With r2SCAN meta-GGA, we obtain for ordered Ge$_{0.875}$Si$_{0.125}$ (P$\bar{4}$3m) an a of 5.641 Å, a calculated density of 4.964 g/cc and an average nearest-neighbour interatomic distance of 2.428 Å.